DFT results

1. the Si adatom on Ni/Si-terminated δ-Ni2Si(001), ideal cut, lowest-energy termination: PBEsol (remark: the same calculation in r2SCAN missed its lab check on pure metals' adatoms; its lowest form is Si on Ni's site plus Ni adatom; this ideal face wouldn't be stable in equilibrium) saddle-point energy for hopping across [010], referenced to the unreconstructed defect 0.77 eV